transition-state theory on rev-vdW-DF2//r2SCAN+rVV10 predicts that the reaction SiMe3(NEt2) → SiMe3* + NEt2* (with one of the surface's OH pulled off it and onto the Si, so that the unit has no bond to the surface; SiMe3(NEt2) = (diethylamino)trimethylsilane) on amorphous HfO2 surface with an OH density of 6.7 nm⁻² (1.19 nm² cell, gas at 10 Pa) (remark: this method missed its lab check on sticking probabilities; one patch of a glass that a learned potential made; with estimated vibrations) has a log k (base 10, k in s⁻¹) for the surface reaction from the adsorbed state at 250 °C of -6.1.
transition-state theory on rev-vdW-DF2//r2SCAN+rVV10 gives the reaction [C6H6O3P]* + Ru(tmm)(CO)3 → [C6H6O3P]Ru(tmm)(CO)2* + CO (Ru(tmm)(CO)3 = tricarbonyl(trimethylenemethane)ruthenium) at a full inhibitor layer of phenylphosphonic acid (bound by PhPO3H2 + OH* → PC6H6O3* + H2O; 3.4 per nm²) on amorphous SiO2 with 4.1 OH per nm² (1.45 nm² cell, gas at 10 Pa) (remark: not checked against measurements; an unconfirmed saddle; one patch of a glass that a learned potential made; the slab has a lower form; with estimated vibrations) an Arrhenius activation energy of the reaction from the adsorbed state at 250 °C of 1.85 eV, a log k (base 10, k in s⁻¹) for the surface reaction from the adsorbed state at 250 °C of -5.9, a common logarithm of the rate coefficient for the reverse process (per second) at 250 °C of 9.6 and a log10 of the reaction probability per impingement at T = 250 °C of -19.7.
transition-state theory on r2SCAN+rVV10 predicts that the reaction NiCp2 → C10H9Ni* + H* (by C-H scission; NiCp2 = bis(cyclopentadienyl)nickel) at a full inhibitor layer of aniline (bound by aniline → C6H6N* + ½ H2; 1.9 per nm²), less one molecule per cell, on bare Ru(0001) (1.57 nm² cell, gas at 10 Pa) (remark: not checked against measurements; a higher saddle may lie on the way; with estimated vibrations) has an Arrhenius activation energy of the reaction from the adsorbed state at 250 °C of 0.35 eV, a base-10 logarithm of the Arrhenius A factor for reaction from the adsorbed precursor state in s⁻¹ at 250 °C of 13.1, a log k (base 10, k in s⁻¹) for the surface reaction from the adsorbed state at 250 °C of 9.7, a common logarithm of the rate coefficient for the reverse process (per second) at 250 °C of 6.6 and a log10 of the reaction probability per impingement at T = 250 °C of 0.0.
optB88-vdW//r2SCAN+rVV10 gives the reaction TiBr4 → TiBr3* + Br* at a full inhibitor layer of aniline (bound by aniline → C6H6N* + ½ H2; 4.5 per nm²), less one molecule per cell, on clean (100)-oriented TiN surface (1.78 nm² cell) (remark: not checked against measurements) a reaction energy to the adsorbed products, relative to the separated reactants of -0.79 eV.